Hf3Nb2B6 (Cmmm, no. 65); DFT-r2SCAN; crystal density 10.31 g/cm3; ΔE vs. competing phases 9 meV per atom; cohesive energy of the solid 7.17 eV/atom; density of states at the Fermi energy 0.25 per eV per atom
ferroelectric PbBi2Nb2O9; DFT-r2SCAN; crystal density 8.04 g/cm3; ΔE vs. competing phases 0 meV per atom; cohesive energy of the solid 5.43 eV/atom
Bi2Ru2O7 pyrochlore; DFT-PBEsol; crystal density 9.03 g/cm3; ΔE vs. competing phases -6 meV per atom; density of states at the Fermi energy 0.16 per eV per atom
Cu2BeSnTe4 (I-42m, no. 121); DFT-r2SCAN; crystal density 5.88 g/cm3; ΔE vs. competing phases 23 meV per atom; cohesive energy of the solid 3.22 eV/atom
AuAs2 (C2/c, no. 15); DFT-r2SCAN; crystal density 8.78 g/cm3; ΔE vs. competing phases 5 meV per atom; cohesive energy of the solid 3.09 eV/atom; density of states at the Fermi energy 0.39 per eV per atom
Th2AlH4 (I4/mcm, no. 140); DFT-r2SCAN; crystal density 8.66 g/cm3; ΔE vs. competing phases 43 meV per atom; cohesive energy of the solid 4.05 eV/atom; density of states at the Fermi energy 0.21 per eV per atom
HfMoN2 (P63/mmc, no. 194); DFT-HSE06; crystal density 11.52 g/cm3; ΔE vs. competing phases 432 meV per atom
Nb2SnB (P63/mmc, no. 194); r2SCAN+rVV10; crystal density 8.04 g/cm3; ΔE vs. competing phases 34 meV per atom; cohesive energy of the solid 6.33 eV/atom; density of states at the Fermi energy 0.50 per eV per atom
CaMg4Ag2 (P42/mnm); DFT-r2SCAN; crystal density 3.69 g/cm3; ΔE vs. competing phases 8 meV per atom; cohesive energy of the solid 2.28 eV/atom; density of states at the Fermi energy 0.39 per eV per atom
Ta4SiC2 (Cmcm, no. 63); DFT-r2SCAN; crystal density 13.72 g/cm3; ΔE vs. competing phases 65 meV per atom; cohesive energy of the solid 7.98 eV/atom; density of states at the Fermi energy 0.30 per eV per atom
SrRuSi2 (Cmcm, no. 63); DFT-r2SCAN; crystal density 5.18 g/cm3; ΔE vs. competing phases 139 meV per atom; cohesive energy of the solid 4.85 eV/atom; density of states at the Fermi energy 0.56 per eV per atom
Ca4LaTe5 (I4/m, no. 87); r2SCAN+rVV10; crystal density 4.83 g/cm3; ΔE vs. competing phases 33 meV per atom; cohesive energy of the solid 4.44 eV/atom; density of states at the Fermi energy 0.30 per eV per atom
Mg8In (C2/m, no. 12); DFT-r2SCAN; crystal density 2.53 g/cm3; ΔE vs. competing phases 11 meV per atom; cohesive energy of the solid 1.83 eV/atom; density of states at the Fermi energy 0.34 per eV per atom
Ca2HgSe3 (Cc, no. 9); r2SCAN+rVV10; crystal density 4.36 g/cm3; ΔE vs. competing phases 271 meV per atom; cohesive energy of the solid 3.58 eV/atom
Y3AuAl3 (C2/m, no. 12); DFT-PBEsol; crystal density 5.66 g/cm3; ΔE vs. competing phases 38 meV per atom; density of states at the Fermi energy 0.77 per eV per atom
Sr3ZnAl4 (Pmmn); DFT-r2SCAN; crystal density 3.23 g/cm3; ΔE vs. competing phases 14 meV per atom; cohesive energy of the solid 2.93 eV/atom; density of states at the Fermi energy 0.24 per eV per atom
MgZn2Te3 (Cmc21, no. 36); r2SCAN+rVV10; crystal density 4.99 g/cm3; ΔE vs. competing phases 16 meV per atom; cohesive energy of the solid 2.80 eV/atom
CrFeCo4Al2 (R-3m); DFT-r2SCAN; crystal density 7.27 g/cm3; ΔE vs. competing phases 41 meV per atom; cohesive energy of the solid 4.57 eV/atom; density of states at the Fermi energy 0.39 per eV per atom
Cd2Si2AsP3 (C2, no. 5); DFT-r2SCAN; crystal density 4.27 g/cm3; ΔE vs. competing phases 3 meV per atom; cohesive energy of the solid 3.33 eV/atom
CoGa4Al (I4/mcm, no. 140); DFT-r2SCAN; crystal density 6.58 g/cm3; ΔE vs. competing phases 36 meV per atom; cohesive energy of the solid 3.42 eV/atom; density of states at the Fermi energy 0.38 per eV per atom
La4Pt3Ag (Pmm2, no. 25); DFT-r2SCAN; crystal density 9.94 g/cm3; ΔE vs. competing phases 16 meV per atom; cohesive energy of the solid 5.47 eV/atom; density of states at the Fermi energy 0.80 per eV per atom
V3Re2Ge (P63/mmc, no. 194); DFT-r2SCAN; crystal density 12.24 g/cm3; ΔE vs. competing phases 253 meV per atom; cohesive energy of the solid 5.65 eV/atom; density of states at the Fermi energy 0.61 per eV per atom
Sr3LaNb3O12 (R3, no. 146); r2SCAN+rVV10; crystal density 5.78 g/cm3; ΔE vs. competing phases 2 meV per atom; cohesive energy of the solid 6.74 eV/atom
ErCu4Cd (F-43m, no. 216); DFT-r2SCAN; crystal density 9.87 g/cm3; ΔE vs. competing phases -68 meV per atom; density of states at the Fermi energy 0.42 per eV per atom